{"compound": "Y7H2O7F5", "space_group": "P-1", "method": "r2SCAN meta-GGA", "crystallographic density Dx [g/cm^3]": 5.05, "decomposition energy ΔEd (compound minus competing phases) [meV/atom]": 7, "atomisation energy per atom [eV/atom]": 6.45}
{"compound": "Cs2Cu3Au3S4", "space_group": "P-3m1", "method": "r2SCAN+rVV10", "ΔEf [eV/atom]": -0.56}
{"compound": "InGaAs2", "space_group": "P-42c", "method": "r2SCAN meta-GGA", "ΔEf [eV/atom]": -0.40}
{"compound": "Ir15Cu", "space_group": "Im-3m", "system": "spin polarisation off", "method": "r2SCAN meta-GGA", "ΔEf [eV/atom]": 0.02}
{"compound": "Mg2HfSn2Se8", "space_group": "P4_3", "method": "r2SCAN+rVV10", "magnetic moment [Bohr magnetons per atom]": 0.00}
{"compound": "Al39AsP40", "space_group": "Cm", "method": "an optimally tuned hybrid with spin-orbit coupling", "calculated E_gap [eV]": 2.17}
{"compound": "WSi2N4", "space_group": "P6_3/mmc", "method": "r2SCANh", "ΔEf [eV/atom]": -1.12}
{"compound": "Mn4Co4Rh4SnSb3", "space_group": "P4/mmm", "method": "r2SCAN meta-GGA", "maximum local moment m_max [μB]": 3.98, "magnetization [T]": 1.16, "magnitude of the spin polarisation of the Fermi-level density of states [%]": 96, "energy gain of the FM state over the most stable alternative spin configuration [meV per magnetic atom]": 51}
{"compound": "LiCaPO4", "space_group": "I-4", "method": "HSE06 hybrid DFT", "calculated E_gap [eV]": 7.57}
{"compound": "ThZr5C3N3", "space_group": "P2_1/m", "method": "r2SCAN meta-GGA", "magnetic moment [Bohr magnetons per atom]": 0.00}
{"compound": "Zr2NiPdSn2", "space_group": "P-4m2", "method": "r2SCAN meta-GGA", "calculated minimum direct energy gap [eV]": 0.45}
{"compound": "Rb2WSiN4", "space_group": "F-43m", "method": "r2SCAN meta-GGA", "magnetic moment [Bohr magnetons per atom]": 0.00}
{"compound": "B5CN4", "space_group": "Pmma", "method": "DFT (PBEsol)", "modulus of rigidity [GPa]": 360, "Young's modulus E [GPa]": 813}
{"compound": "Sr23SiO24", "space_group": "Cm", "method": "r2SCAN meta-GGA", "modulus of rigidity [GPa]": 47, "Young's modulus E [GPa]": 119}
{"compound": "Tl8Al4Si2Te3Se11", "space_group": "P1", "method": "r2SCAN+rVV10", "ΔEf [eV/atom]": -0.64}
{"compound": "Nd2SiO5", "space_group": "C2/c", "method": "r2SCAN meta-GGA", "remark": "4f levels left out", "calculated E_gap [eV]": 5.25}